[harmonic transition-state theory on r2SCAN+rVV10//rev-vdW-DF2] reaction Ru(EtCp)(dmpd)* → Ru(cyclo[C(CHCH3)CHCHCHCH])(dmpd)* + H* on Ru(0001) precovered with 7.5 CO per nm², 1.59 nm² cell, dmpd: 2,4-dimethylpentadienyl (remark: the same calculation in rev-vdW-DF2 missed its lab check on clean surfaces' barriers; may be too fast, as any rise to the separated fragments isn't counted): 200 °C forward rate constant, log10(k/s⁻¹) = 9.7, 300 °C forward rate constant, log10(k/s⁻¹) = 10.3, 400 °C forward rate constant, log10(k/s⁻¹) = 10.8
[ωB97M-V//ωB97X-D3(BJ)] gas-phase abstraction pathway from Al(CH3)2Cl + NH2 to Al(CH2)(CH3)Cl + NH3: Eckart tunnelling correction κ for the highest-energy TS at 100 °C = 1, Eckart tunnelling correction κ for the highest-energy TS at 200 °C = 1, Eckart tunnelling correction κ for the highest-energy TS at 300 °C = 1, Eckart tunnelling correction κ for the highest-energy TS at 400 °C = 1
[DD-PBE0 on HSE06 geometries] hexagonal La2O3, substitutional iron on the lanthanum site (Fe_La), charge state +3, total spin 2, approximate point group C1 (remark: this charge is never the stable one; a lower, rearranged state exists): integrated spin density summed over all Fe sites = 2.54 electrons, integrated spin density summed over all La sites = 0.03 electrons, integrated spin density summed over all O sites = 1.43 electrons
[HISS] HfZrO4 (space group Pc), vacancy of O next to a vacancy of Zr, on the O site with 2 Hf + 1 Zr neighbours at a mean 2.11 Å, net spin 1 μB at charge +1 and 0 μB at charge 0, in a metastable form at charge 0 (remark: such barriers missed their lab check, and real ones can be far lower): classical electron capture barrier at charge +1 from the configuration coordinate diagram = 1.27 eV, Marcus activation energy for electron capture by the defect in charge state +1 = 1.09 eV
[RPBE on r2SCAN geometries] Nb4N3 (space group I4/mmm), dissolved Re, rich limits set by the pure elements or spontaneous vacancies, ignoring other compounds (remark: the same calculation in r2SCAN missed its lab check): equilibrium E_a for Nb-vacancy-assisted diffusion from the ground-state site, Nb-rich = 4.69 eV, N-rich equilibrium activation enthalpy of diffusion via V_Nb, with its most stable site as the zero of energy = 3.32 eV
[B3LYP-D4/C-PCM] fifth transition state in the aqueous cleavage of the Si-O bond of SiF3-OTi(OH)3 (a cluster model of a silicate of Ti) by HF, 3 further explicit waters, etchant at 1 mol/L, associative path; at this point: Si-O breaks: Si-O bond distance (bond to the leaving group) = 2.630 Å, magnitude of the imaginary frequency ν‡ = 58 cm^-1
[LAK on r2SCAN geometries] amorphous Ga-Zn oxide (Ga:Zn = 1:2), O atom (bonded to 1 Ga and 2 Zn; 3.79 Å from the defect) at an O vacancy holding two H (charge 0; as two H on metals; the missing O was bonded to 2 Ga and 1 Zn; nearest metals Zn at 1.7 Å, Ga at 2.3 Å, Ga at 2.3 Å, Zn at 3.4 Å and Ga at 3.4 Å) (remark: such values missed their lab check; a learned potential made the glass): ¹⁷O NMR quadrupolar coupling parameter C_Q = 3.98 MHz
[r2SCAN on HSE06 geometries] baddeleyite-type HfO2, sulfur–tantalum defect pair (S_O–Ta_Hf), charge -1, spin 1, on the O site with 3 Hf at a mean 2.08 Å, about C1 symmetry, nucleus: O with 3 Hf at 2.12 to 2.24 Å and 1 Ta at 2.24 Å, 2.24 Å from the atom with the most spin: nuclear quadrupole coupling constant of ¹⁷O = -1.57 MHz, net unpaired spin inside the atomic Voronoi polyhedron = 0.068 electrons
[PBEsol + Landauer transport] F impurity in the coherent twin boundary (Σ3 [1-10](111) symmetric tilt) of FCC Ir, substitutional solute on the Ir site, 5.21 atoms nm⁻² (remark: the same calculation in r2SCAN missed its lab check on pure metals' clean boundaries; may not be converged): increase in resistance-area product over the clean boundary = 0.611 fΩ m², resistance-area product = 0.707 fΩ m², R̄ = 57.5 %, areal Landauer conductance = 0.8133 ×10¹⁵ S/m²
[r2SCAN+rVV10] hydroxylated α-Al2O3(0001) slab bearing 15.3 bridging OH per square nanometer of surface, band of the bend of OH bonded to two Al (the highest in wavenumber of 4 such; one mode per cell) at the reacting site before the step Ru(chd)(CO)3 → Ru(chd)(CO)2* + CO (chd = 1,3-cyclohexadiene), 1.4 nm² per periodic cell (remark: such values missed their lab check in r2SCAN+rVV10): ω_harm = 969 cm^-1, harmonic frequency ω of the deuterated analog (D for H) = 727 cm^-1
[r2SCAN + T-matrix and Boltzmann transport] rutile GeO2, boron at an interstitial site (B_i), charge state +3, free-carrier scattering neglected, defect concentration 1 × 10²⁰ cm⁻³, directionally averaged (remark: this method missed its lab check on dopants that give free carriers; the defect's scattering is probably a little low): lattice thermal conductivity at 300 K with defect scattering from force-constant changes only (defect mass neglected) = 37.2 W/m·K
[rev-vdW-DF2] Al/Ru-terminated RuAl(110) with S in a subsurface interstitial position, 1.3 S/nm², most stable site at a depth of 2.15–4.3 Å (remark: metastable, as a structure with a displaced host atom lies lower): vertical position of S above the clean surface's outermost atoms = -2.88 Å, shortest d(S–Al) = 2.11 Å, shortest d(S–Ru) = 2.21 Å, S Bader charge = -1.08 e
[r2SCAN+rVV10 with HSE06 band edges] ordered Mg0.5Zn0.5Se (space group P-4m2), substitutional cobalt on the magnesium site (Co_Mg), ordered phase of the alloy (remark: this method missed its lab check): max. stable charge state q = 1 e, lowest stable charge state = -1 e
[r2SCAN+rVV10] (100) surface of LiF, ligand transfer F* + HCOOH → HCOO* + HF, which hands HCOO to a top Li atom (originally bonded to 5 F), 1.18 nm² slab cell (remark: the ligand ends on another atom): O-Li distance in the product between the atoms that were meant to bond = 3.87 Å
[transition-state theory on RPBE with PBEsol's prefactor] a single W adatom at a close-packed step of Ta(110) (remark: the same calculation in r2SCAN+rVV10 missed its lab check on barriers): edge-diffusion jump rate per path along the base of the step at 25 °C = 11 s⁻¹, edge-diffusion jump rate per path along the base of the step at 100 °C = 2000 s⁻¹, edge-diffusion jump rate per path along the base of the step at 250 °C = 730000 s⁻¹, edge-diffusion jump rate per path along the base of the step at 400 °C = 1.9e+07 s⁻¹
[DFT (r2SCAN)] Ge vacancy near the Ge/Si(001) interface with the Ge pseudomorphic, 3.6 Å on the Ge side of interface 1, site bonded to 4 Ge atoms (remark: one site in one model; the same calculation in HSE06 missed its lab check): U_eff (q = -1) = 0.20 eV